When CdSiN2 (Pna2_1) is calculated with r²SCAN, the one-dimensional rms displacement of Cd atoms at 298 K is 0.074 Å, the one-dimensional rms displacement of Si atoms at 298 K is 0.054 Å and the one-dimensional rms displacement of N atoms at 298 K is 0.066 Å.